[r2SCAN] Hf3Ni4Sb2As2 (I-42m), at 300 K: frequency below which heat is carried (50%) = 50 cm-1, frequency below which heat is carried (90%) = 109 cm-1
[r2SCAN] Ba2(BO3)Br (P-3m1), at 600 K: frequency below which heat is carried (50%) = 34 cm-1, frequency below which heat is carried (90%) = 116 cm-1
[r2SCAN] CeRu4P12 (Im-3), at 600 K: frequency below which heat is carried (50%) = 111 cm-1, frequency below which heat is carried (90%) = 215 cm-1
[r²SCAN+U] Na3CrCl6 (P-31c), at 300 K: frequency below which heat is carried (50%) = 30 cm-1, frequency below which heat is carried (90%) = 120 cm-1